First-principles data

HSE06 gives 2H-WSe2 (space group P63/mmc) (+3% biaxial strain in the (0001) plane) a calculated band gap of 1.11 eV. In the lab, unstrained WSe2 (layer-type, P63/mmc) shows a band gap of 1.2 eV.
PBEsol gives Cs2PbF6 (space group No. 164) (at 6 gigapascals) a cell volume per atom of 16.8 Å³ per atom.
r2SCAN predicts that SnGeSTe (space group No. 8) has an electron effective mass m* of 0.18 m_0.
rVV10 predicts that Sn2Se3Te (space group P3m1) has an elastic stiffness constant C33 of 28.38 GPa, an elastic stiffness constant C44 of 7.12 GPa and a Poisson's ratio (Voigt–Reuss–Hill average) of 0.342.
r2SCAN predicts that NaBO2 (space group Cc) (remark: doubtful) has an orientationally averaged effective hole mass (harmonic average) of 2.745 m_0.
r2SCAN predicts that MgWRh2 (space group No. 123) ((100)-plane biaxial strain: +1.5%) has a min. optical phonon freq. at Γ (imag. as negative) of 128.6 cm-1.
PET-OMat-S (machine-learned potential) gives AuCuSb2 (space group Amm2) a G_H of 20.28 GPa, a modulus of elasticity (Hill average) of 55.12 GPa, a Poisson's ratio (Voigt–Reuss–Hill average) of 0.359, a polycrystalline longitudinal elastic wave velocity v_l of 3.239 km/s, a v_t (polycrystal) of 1.520 km/s and a Debye temperature Θ_D from the average sound velocity of 177.0 K.
optB88-vdW predicts that Au3InBi2 (space group No. 139) has a cell volume per atom of 26.2 Å³ per atom.
r2SCAN+D3(BJ) gives RuSn2 (space group No. 140) a D(E) averaged from about 0.4 eV below to about 0.4 eV above E_F of 0.582 states/eV per atom.
mBEEF predicts that Cu6SnSb (space group No. 225) (at the lattice parameters of Rh6SnSb) has a D(E) averaged from about 0.2 eV below to about 0.2 eV above E_F of 0.275 states/eV per atom.
MGGAC predicts that RaGaO6I (space group P312) has an orientationally averaged effective hole mass (harmonic average) of 2.264 m_0.
HSE06 predicts that V2MnRu3 (space group P4/mmm) (remark: not the ground state) has a D(E) averaged from about 0.4 eV below to about 0.4 eV above E_F of 0.306 states/eV per atom, an electron spin polarization in an energy window around E_F of 58.46 % and a maximum local spin moment of 4.313 Bohr magnetons.
vdW-DF-cx gives Ta2Co (space group No. 140) (remark: without LO-TO splitting) a maximum zone-center phonon frequency (no LO-TO splitting) of 343 cm-1.
HSE06 predicts that ScZrCoZn (space group P4mm) has a calculated band gap of 0.00 eV.
PET-OMAD-S (machine-learned potential) predicts that Na2Pb2S3 (space group No. 12) (uniaxial strain ε = +1.5% along [001]) has a strain energy E_s of 0.522 meV atom⁻¹ and a stress along the uniaxial loading direction (positive for tension) of 0.411 GPa.
PBEsol predicts that In2AsSb (space group No. 25) has a cell volume per atom of 31.3 Å³ per atom.
r2SCAN+rVV10 gives In2ZrF6 (space group No. 164) ((0001)-plane biaxial strain: -3.6%) a min. optical phonon freq. at Γ (imag. as negative) of -31.76 cm-1.
r2SCAN predicts that Ag2Ir5 (space group No. 139) (remark: without LO-TO splitting) has a maximum zone-center phonon frequency (no LO-TO splitting) of 205 cm-1.
r2SCAN+D4 gives SrZnGa2O5 (space group No. 5) a low-frequency dielectric constant of 14.7.
PBEsol gives PtGaGe (space group No. 216) a cell volume per atom of 17.6 Å³ per atom.
HSE06 gives ZrAlGe (space group P-62m) (remark: doubtful: it includes the strain energy of another functional's geometry) a ΔH_f of -0.52 eV atom⁻¹.
HSE06 gives ZnO2 (space group Pa-3) (-0.5% biaxial strain in the (110) plane) a calculated lowest direct bandgap of 4.613 eV.
PBEsol gives In2Sn (space group No. 12) (remark: without LO-TO splitting) a maximum zone-center phonon frequency (no LO-TO splitting) of 112 cm-1.
EAM (force field) gives Ti2MoNi (space group No. 123) a G_H of 59.97 GPa, a modulus of elasticity (Hill average) of 157.3 GPa, an elastic stiffness constant C11 of 199.7 GPa, an elastic stiffness constant C12 of 112.6 GPa, an elastic stiffness constant C13 of 117.7 GPa and an elastic stiffness constant C33 of 165.0 GPa.